## Hf4Nb4InSn (Cmmm, orthorhombic)
GGA-PBEsol results
Debye temperature from elastic wave velocities: 259.8 K

## Co2CuAl3 (Cmmm, orthorhombic)
GGA-PBEsol results
Debye temperature from elastic wave velocities: 423.4 K

## SrCa2N2 (P-3m1, trigonal)
GGA-PBEsol results
Debye temperature from elastic wave velocities: 369.7 K

## ScTiP2 (P4/mmm, tetragonal)
GGA-PBEsol results
Debye temperature from elastic wave velocities: 573.8 K

## Zr8TaW (P-1)
PET-OMat-S (machine-learned potential) results
Debye temperature from elastic wave velocities: 196.6 K

## Sn4S7Te (R3m)
HSE results
Debye temperature from elastic wave velocities: 272.2 K

## SnCSi (Imm2, orthorhombic)
SevenNet-l3i5 (machine-learned potential) results
Debye temperature from elastic wave velocities: 372.4 K

## RuRhGa2 (P4/mmm, tetragonal)
BEEF-vdW results
Debye temperature from elastic wave velocities: 401.7 K

## ordered ScGe0.5Sn0.5O3 (R3, rhombohedral)
GGA-PBEsol results
Debye temperature from elastic wave velocities: 459.5 K

## ordered InP0.25As0.5Sb0.25 (I-4, tetragonal)
r²SCAN results
Debye temperature from elastic wave velocities: 246.1 K

## HfTiMoCu (P4mm, tetragonal)
GGA-PBEsol results
Debye temperature from elastic wave velocities: 306.0 K

## AlGeO3 (P-31m, trigonal)
GGA-PBEsol results
Debye temperature from elastic wave velocities: 601.3 K

## Al2C3 (C2/m, monoclinic)
GGA-PBEsol results
remark: doubtful: it relaxed to a cell whose proportions differ from the given one's by over 8%
Debye temperature from elastic wave velocities: 916.6 K

## ordered Ba2Zn0.5Cd0.5 (Cmmm, orthorhombic)
HSE results
Debye temperature from elastic wave velocities: 137.2 K

## TiGaN2 (P4/mmm, tetragonal)
PET-OMAD-S (machine-learned potential) results
Debye temperature from elastic wave velocities: 775.5 K

## SrMgPdZn (R3m)
GGA-PBEsol results
Debye temperature from elastic wave velocities: 226.5 K

## ZrRh2Au (P4/mmm, tetragonal)
HSE results
Debye temperature from elastic wave velocities: 363.7 K

## LaAgCdP2 (P3m1, trigonal)
GGA-PBEsol results
Debye temperature from elastic wave velocities: 292.8 K

## In2BiSe (R-3m, rhombohedral)
r²SCAN results
Debye temperature from elastic wave velocities: 162.1 K

## ordered RbLaS0.5Se1.5 (P3m1, trigonal)
GGA-PBEsol results
Debye temperature from elastic wave velocities: 215.8 K

## MgSnPBi (I2_12_12_1, orthorhombic)
r²SCAN results
Debye temperature from elastic wave velocities: 210.7 K

## Na2CdSnSe4 (I-4, tetragonal)
GGA-PBEsol results
Debye temperature from elastic wave velocities: 131.8 K

## Cs2KNaOI2 (Immm)
MACE-MPA-0 (machine-learned potential) results
Debye temperature from elastic wave velocities: 125.7 K

## Ga2AlN2P (Imm2, orthorhombic)
GGA-PBEsol results
Debye temperature from elastic wave velocities: 575.5 K

## NiGaAs (F-43m, cubic)
GGA-PBEsol results
Debye temperature from elastic wave velocities: 289.8 K

## MoRuAg (I4mm, tetragonal)
HSE12s results
Debye temperature from elastic wave velocities: 361.8 K

## BeHgS2 (P-4m2)
GGA-PBEsol results
Debye temperature from elastic wave velocities: 284.1 K

## ordered KSbS0.5Se1.5 (P1, triclinic)
DFT-LDA results
Debye temperature from elastic wave velocities: 166.6 K

## La2TeH4 (R-3m, rhombohedral)
r²SCAN results
Debye temperature from elastic wave velocities: 346.9 K

## Be2CuGaSe4 (I-42m)
PBEsol+D3(BJ) results
Debye temperature from elastic wave velocities: 346.6 K

## Pt4Al3Ge (Pm)
PET-OMAD-S (machine-learned potential) results
Debye temperature from elastic wave velocities: 255.9 K

## Pt5PdGe2Si (Amm2, orthorhombic)
GGA-PBEsol results
Debye temperature from elastic wave velocities: 247.4 K